First-principles data

HSE06 hybrid DFT predicts that K2HgBrCl3 (space group Cm) (remark: doubtful: it includes the strain energy of another functional's geometry) has an energy of mixing from K2HgCl4 and K2HgBr4 in the C2/m structure of 1.107 meV/atom.
r2SCAN+rVV10 gives Ag₂K₂Rb₂AsP (space group Pm) (remark: doubtful) a hole mass (harmonic mean over directions) of 3.021 m_e.
r2SCAN+D3(BJ) gives TaBS (space group R-3m) (on the lattice of TaBSe) a lowest optical phonon at the zone centre (negative if imaginary) of 106.0 cm⁻¹.
r2SCAN meta-GGA predicts that InZn₂Nb₃ (space group P4/mmm) (keeping the Hf₃Zn₂In lattice) has a lowest optical phonon at the zone centre (negative if imaginary) of 74.76 cm⁻¹.
TASK predicts that ordered AlAs₀.₅Sb₀.₅ (space group R3m) has a hole mass (harmonic mean over directions) of 0.288 m_e.
PET-OMAD-S (machine-learned potential) predicts that Zn4O3S (space group I-42m) (at 12 GPa) has a volume of 12.3 Å³ per atom.
DFT-LDA gives MgLu2HfO6 (space group R-3) (remark: without LO-TO splitting) a top optical phonon of 693 cm⁻¹.
r2SCAN meta-GGA gives Cd₂MgSe₂Te (space group Cm) an energy of formation of -0.90 eV per atom.
HSEsol predicts that Sn₂PtTi₆ (space group P-62m) has a volume of 17.4 Å³ per atom.
r2SCAN meta-GGA predicts that YW2Si2C (space group P4/mmm) has a density of 9.315 g/cm³, a mean distance to the nearest neighbour of 2.269 Å, a lattice constant a of 4.198 Å, a lattice constant c of 5.308 Å and a mean distance from the W site to its 2 nearest neighbours of 2.099 Å.
HISS+SOC predicts that BAsO₄ (space group F-43m) has a calculated band gap of 7.37 eV.
HSE06 hybrid DFT predicts that Lu2In2S (space group R-3m) has an energy of formation of -0.95 eV per atom.
HSE06 hybrid DFT gives HfCaO₃ (space group R3c) (remark: doubtful: two programs disagree under PBEsol; without LO-TO splitting) a top optical phonon of 799 cm⁻¹.
MACE-MPA-0 (machine-learned potential) gives NbAgAu (space group P63/mmc) a bulk modulus of 157 GPa.
MACE-MPA-0 (machine-learned potential) gives AuCrO2 (space group Cmcm) a bulk modulus of 129 GPa.
PET-OMat-S (machine-learned potential) predicts that CuFe₂Ca₃O₆ (space group C2/m) has a shear modulus (Hill average) of 50.48 GPa, a Young's modulus (Hill average) of 128.8 GPa, a highest zone-centre vibration of the computed cell of 569.9 cm⁻¹, an energy of mixing from CaCuO2 and CaFeO2 in the P4/mmm structure of 5.012 meV/atom, a Poisson's ratio (Hill average) of 0.276 and a longitudinal speed of sound in a polycrystal of 6.127 km/s.
PET-OMAD-S (machine-learned potential) predicts that NbMgSb (space group P4/nmm) has an energy of formation of -0.31 eV per atom.
r2SCAN meta-GGA predicts that cubic CdSe (space group F-43m) (biaxial ε_∥ = +1.2%, (110) plane) has an energy relative to the unstrained cell of 1.742 meV/atom and a mean in-plane stress, positive in tension of 0.934 GPa.
DFT-LDA predicts that Zr2TaNbGe2 (space group Immm) has a density of states within about 0.2 eV of the Fermi level of 0.457 states/eV per atom.
vdW-DF-C09 predicts that CuSr (space group R-3m) has a density of states within about 0.2 eV of the Fermi level of 0.490 states/eV per atom and a mean Fermi velocity of 5.303 10⁵ m/s.
r2SCAN+rVV10 predicts that ZnNiP (space group I4/mmm) has a volume of 12.9 Å³ per atom.
DFT (PBEsol) gives ordered Mg₀.₄Zn₀.₆Te (space group I-4m2) (+1.5% strain applied along the [110] axis) a volume of 30.1 Å³ per atom.
HSE06 hybrid DFT predicts that Cs3RbI4 (space group Cmmm) (on the lattice of Cs3RbBr4) has a calculated band gap of 5.15 eV.
HSE06 hybrid DFT predicts that Si₃Ge₁₁ (space group R3m) has a calculated smallest direct gap of 1.061 eV.